Task: estimate the binary-encounter-Bethe (BEB) theory on G0W0 levels//ωB97X-D3(BJ) result for gaseous SiHMeCl (name: chlorohydrido(methyl)silicon) (remark: not checked against measurements).
Answer: total ionisation cross section σ_ion for 10 eV electrons 0.194 Å², total ionisation cross section σ_ion for 12 eV electrons 0.512 Å², total ionisation cross section σ_ion for 15 eV electrons 1.74 Å², total ionisation cross section σ_ion for 20 eV electrons 4.38 Å², total ionisation cross section σ_ion for 30 eV electrons 7.83 Å² and total ionisation cross section σ_ion for 50 eV electrons 10.3 Å²

Q: What does r2SCAN+rVV10 give for a 3-atom magnesium cluster supported on hydroxylated α-Al2O3(0001) bearing 15.3 bridging OH per square nanometre (adsorption only, no surface reaction) (remark: this method missed its lab check; may include a change of the surface itself; the flat form isn't level)?
A: The energy of the non-flat (heaped or upright) geometry referenced to the flat-lying geometry is -0.64 eV.

Task: estimate the LAK ΔSCF on r2SCAN geometries result for an In atom (with a share of the trapped electrons; neighbours O at 2.12, 2.14, 2.20 and 2.27 Å; nearest metal In at 2.78 Å; 6.19 Å from the defect) at interstitial H (charge -1; as a hydroxyl; nearest metals Ga at 2.3 Å, Ga at 2.5 Å, Ga at 2.5 Å, Ga at 2.6 Å and In at 3.0 Å) in amorphous indium gallium oxide with an atomic In:Ga ratio of 1:2 (remark: not checked against measurements; a learned potential made the glass; metals trap two of the electrons, and in HSE06 such forms are almost never as stable as charge +1; includes a lasting rearrangement of the glass; without the cell's charged background, about 0.2 eV higher per unit of positive charge).
Answer: EB(In 3d) − ⟨EB(In 3d, defect-free film)⟩ -0.60 eV

Task: estimate the HSE06 on r2SCAN geometries result for a Ga atom (bonded to 4 O at 1.82 to 1.91 Å) in amorphous gallium zinc oxide with an atomic Ga:Zn ratio of 2:1 (pristine, quenched model 5) (remark: such values missed their lab check; a learned potential made the glass).
Answer: nuclear quadrupole coupling constant C_Q of ⁷¹Ga 22.4 MHz

Task: estimate the r2SCAN+rVV10 result for the reaction N-H* + Al(iBu)3 → N-Al(iBu)2* + isobutane (first ligand exchange) on β-Si3N4(0001) with 6.0 NH2 and 6.0 NH per nm² (1.50 nm² cell) (remark: charges from the smooth valence density).
Answer: AIM charge of the reacting N atom in the transition structure -1.87 e, AIM charge of the reacting H atom in the transition structure 0.31 e, AIM charge of the reacting Al atom in the transition structure 2.31 e and AIM charge of the reacting C atom in the transition structure -0.52 e

Q: What does LAK on r2SCAN geometries give for an In atom (bonded to 5 O; to 6 O without the defect; 1.85 Å from the defect) at an O vacancy (charge 0; the missing O was bonded to 4 In; nearest metals In at 1.8 Å, In at 1.9 Å, In at 1.9 Å, In at 3.6 Å and In at 3.7 Å) in amorphous In-Ga-Zn-O (In:Ga:Zn = 5:1:3) (remark: such values missed their lab check, which had only other elements; a learned potential made the glass)?
A: The ¹¹⁵In NQCC (C_Q) is -241 MHz.

Q: What does ωB97X-D3(BJ) give for the reactant-side complex in the gas-phase protolytic ligand exchange WBr5 + CH3CH(CH3)OH → W(CH3CH(CH3)O)Br4 + HBr (calculated as a doublet)?
A: The tungsten–bromine distance for the bond that the reaction cleaves is 2.47 Å, the MBO of the W–Br bond that breaks in the reaction is 1.02, the hydrogen–oxygen distance for the bond that the reaction cleaves is 0.97 Å, the MBO of the H–O bond that breaks in the reaction is 0.91, the W–O distance (bond formed in the reaction) is 2.22 Å and the W–O Mayer BO (bond made in the reaction) is 0.38.

Task: estimate the PBE0-D3(BJ)/SMD//B3LYP-D4 with 12 explicit outer waters result for the acid ionization of [B(C3H3O4)(OH)2(H2O)] to [B(C3H2O4)(OH)2]⁻ and H⁺ with loss of H2O in aqueous solution (ligand, in any protonation state: malonate) (remark: the same calculation in ωB97M-V/SMD missed its lab check; the method's mean absolute error on like measurements is 2.2 log units).
Answer: −log Ka at 25 °C -3.7

Q: What does PBEsol on r2SCAN+rVV10 geometries give for a free-standing (100) film of 6 cation layers cut from antipolar orthorhombic (Pbca) Hf0.5Zr0.5O2 (indexed on a 10.0 × 5.2 × 5.1 Å cell, Hf and Zr in alternate planes, with 2 HF taken up on each face per 27 Å² cell) (remark: not checked against measurements)?
A: The surface energy per unit area (mean of both faces, relative to the crystal and free HF at 0 K) is -0.83 J m-2, the excess energy over the bulk monoclinic (P21/c) polymorph and free HF molecules at 0 K is -187.8 meV per cation and the relative energy of the parent bulk polymorph, referenced to bulk monoclinic P21/c is 40.9 meV per cation.

Q: What does r2SCAN+rVV10//rev-vdW-DF2 give for the reaction SiH3N(CH3)2* → SiH2N(CH3)2* + H* on Si-terminated tetragonal MoSi2(112) precovered with 5.6 I per nm² (1.24 nm² cell) (remark: the same calculation in rev-vdW-DF2 missed its lab check on clean surfaces' barriers; the surface itself rearranges; the layer rearranges into a higher form than its reference, and a lower one may exist; the search may have missed a lower arrangement of the layer)?
A: The activation energy (Ea) relative to the adsorbed reactant state is 0.64 eV.

Q: What does DD-PBE0 on HSE06 geometries give for the Si(In)–V(In) complex in zinc-blende InP (F-43m) (charge -1, spin 1/2, about C1 symmetry, nucleus: P with 3 In at 2.55 to 2.56 Å, with the most spin)?
A: The N↑ − N↓ in the atom's Voronoi cell is 0.676 electrons.

Task: estimate the rev-vdW-DF2 result for PtF6* → PtF5* + F* on Pt(111) (remark: this method puts whole depositions too far uphill).
Answer: reaction energy at infinite separation of the adsorbed species -0.27 eV

Q: What does r2SCAN+rVV10 give for a C atom (in C6H16NSi; bonded to H, N and 2 C; one of 2 alike) of reacted SiH3(NiPr2) (split into C6H16FNSi (with F from the slab, with no bond to the surface) and H (on Si)) on F/Si(100)-(2×1) (1 ML, one F per dimer atom) (adsorbed at a surface density of 0.85 × 10¹⁴ per cm²) (remark: other products may be lower)?
A: The C–H bond length is 1.09 Å, the C–N bond length is 1.48 Å, the bond length d(C-C) is 1.53 Å and the vertical distance above the highest heavy atom of the adsorbate-free surface is 2.8 Å.

Task: estimate the RPBE ΔSCF on r2SCAN+rVV10 geometries result for an S atom (bonded to 2 Si and Ti of the surface) of reacted SF4 (split into S (on Si and Ti), 3 × F (on Ti) and F (on Si and Ti)) on pristine C54 TiSi2(001) (adsorbed at a surface density of 0.64 × 10¹⁴ per cm²) (remark: its lab check passed, but had no case like this; the thin slab distorts; the surface is metastable, as it has a lower form; other products may be lower).
Answer: S 2p3/2 binding energy (referenced to the Fermi level, calibrated to one measured line) 162.15 eV

Q: What does optB86b-vdW on r2SCAN geometries give for Ta diffusion via vacancies in hexagonal NbN (P-6m2) (replacing niobium, with a niobium-site vacancy as its partner) (remark: the same calculation in r2SCAN missed its lab check)?
A: The activation energy of diffusion at a fixed vacancy concentration is 3.13 eV.

Q: What does DFT (r2SCAN) give for InP (F-43m) with F on 3.12% of the P sites (6.1×10²⁰ cm⁻³) (periodic array of neutral dopants, at the undoped r2SCAN+rVV10 lattice, site symmetry mm2) (remark: not checked against measurements; another form is close in energy, and other methods may prefer it)?
A: The mean radius R1 of the first coordination shell of F is 2.649 Å, the smallest interatomic separation between F and its nearest neighbors (NN) is 2.201 Å, the largest distance from F to a nearest neighbor is 3.097 Å, the F off-center displacement is 1.21 Å, the ⟨dNN⟩ of the replaced atom in the pure host is 2.549 Å and the average relative lattice constant change expected on relaxing the supercell is -0.237 %.

Q: What does hybrid DFT (HSE06) give for an interstitial O2 molecule in amorphous In-Zn oxide (In:Zn = 1:2) (mean over sites beside voids) (remark: a learned potential made the glass; not checked against measurements, and a related check on crystals missed)?
A: The effective Hubbard correlation energy U of the defect is 0.52 eV.

Q: What does G0W0@ωB97X-D3(BJ)//ωB97X-D3(BJ) give for gaseous ZnCl2(NHMe2) (name: dichloro(dimethylamine)zinc) (remark: not checked against measurements)?
A: The electron binding energy of occupied level 8, numbered downward from the highest with degenerate levels taken together is 15.3 eV, the electron binding energy of occupied level 9, numbered downward from the highest with degenerate levels taken together is 16.5 eV, the electron binding energy of occupied level 10, numbered downward from the highest with degenerate levels taken together is 16.9 eV, the electron binding energy of occupied level 11, numbered downward from the highest with degenerate levels taken together is 17.3 eV, the electron binding energy of occupied level 12, numbered downward from the highest with degenerate levels taken together is 17.4 eV and the electron binding energy of occupied level 13, numbered downward from the highest with degenerate levels taken together is 17.7 eV.

Q: What does DFT-LDA give for an uncharged 180° domain wall in an SnS-type monolayer of SnGeTe2 (Ge and Te above, Sn and Te below) (started on a row with an upper metal, two walls per 10 cells) (remark: not checked against measurements; the wall may be at a saddle, and functionals differ widely)?
A: The DW energy EDW (negative if the striped state is preferred) is 19.44 meV/Å, the wall width (steepest-slope definition, between rows) is 10.6 Å and the ratio of the peak polar displacement between domain walls to that of the monodomain layer is 0.91.

Task: estimate the DD-r2SCAN result for Sc on Y's site in cubic Y2O3 (Ia-3) (on the Y site with 6 O neighbours at a mean 2.28 Å, net spin 0 μB at charge 0 and 1 μB at charge -1) (remark: such values missed their lab check).
Answer: Franck–Condon relaxation energy in charge state 0 after a vertical transition from charge state -1 1.42 eV, Huang–Rhys factor in charge state 0, starting from the geometry of charge state -1 37, effective vibrational quantum ħΩ at charge 0 along the generalized coordinate Q between charge states 0 and -1 34 meV and effective vibrational quantum ħΩ at charge -1 along the generalized coordinate Q between charge states 0 and -1 34 meV

Q: What does B3LYP-D4/C-PCM give for the OH⁻-mediated aqueous cleavage, with N(CH3)4⁺, of the Si-Si bond of SiH2-Si on a cage edge, in a ten-atom silicon cluster model capped with H mimicking a (100) face (3 more waters included explicitly, 1 mol dm⁻³ etchant with its components already associated, proceeds associatively) (remark: this method missed its lab check)?
A: The free energy difference at 25 °C between the two points that fix the ωB97M-V barrier (upper minus lower) is 59.2 kJ/mol.

Task: estimate the HSE06 on r2SCAN geometries result for an O atom (bonded to 2 Ga and 1 Zn; 3.17 Å from the defect) at an O vacancy holding one H (charge -1; as H on metal; the missing O was bonded to 2 In and 2 Zn; nearest metals In at 1.7 Å, In at 2.1 Å, Zn at 2.3 Å, Zn at 2.3 Å and In at 3.2 Å) in amorphous In-Ga-Zn oxide (In:Ga:Zn = 4:2:3) (remark: such values missed their lab check; a learned potential made the glass; metals trap two of the electrons, and in HSE06 such forms are almost never as stable as charge +1; the sign means little, as η is near 1).
Answer: oxygen-17 quadrupolar coupling C_Q -5.03 MHz

Task: estimate the PBEsol ΔSCF on HSE06 geometries result for a Si atom (bonded to 1 Cl at 2.07 Å, 2 Si at 2.36 to 2.43 Å and 1 Ge at 2.41 Å; bonded to the added Cl; 0.5 Å into the Si0.75Ge0.25 from the Si0.75Ge0.25/SiO2 interface at the channel's upper face) at a Si dangling bond (backed by two Si and one Ge) with added Cl (charge 0; 0.5 Å into the amorphous SiO2 from the Si0.75Ge0.25/SiO2 interface at the channel's upper face) in a stack of HfO2/SiO2 on strained Si0.75Ge0.25(001) lattice-matched in plane to Si (remark: atoms' shifts narrowly missed their lab check; one small model of the interface; the alloy is an ordered stand-in; the frozen core made Si's shifts 12% too large in test molecules).
Answer: Si 2p BE shift vs. the same atom without the defect 0.67 eV, Si 2p binding-energy shift excluding final-state screening, vs. the same atom with no defect 0.69 eV and Si 2p chemical shift due to final-state effects, relative to the same atom in the defect-free system -0.02 eV

Q: What does hybrid DFT (HSE06) give for an interface-adjacent In vacancy in the Al2O3/In0.5Ga0.5As(001) heterostructure with a cation-terminated In0.5Ga0.5As surface ((2 As, 3 O)-coordinated site in In0.5Ga0.5As, d = 0.3 Å from interface 2, lower cation-terminated (001) face in contact with Al2O3) (remark: one site in one model; the defect moves or rebonds away from this site; includes a wider rearrangement of the stack; not converged with the cell's size; this method missed its lab check)?
A: The +1/-1 trap level above the In0.5Ga0.5As valence band edge is 0.34 eV, the CTL (+1/-1) depth below the In0.5Ga0.5As CBM is 0.18 eV, the (+1/-1) charge transition level above the VBM of amorphous Al2O3 is 2.27 eV and the thermodynamic transition level (+1/-1), energy below the conduction band minimum of amorphous Al2O3 is 3.17 eV.